Simulation summary

Compound; Space group; Case; Method; Remark; Result
Ti2GaN(0001)/AlN(0001)B, lattice match 3; -; -; r²SCAN+rVV10; this method failed a lab check: work of separation; work of separation 4.69 J/m²
TmNi2RuBe2; Cmmm; (001) slab, no spin; r2SCAN; -; surface energy 2.3 J/m²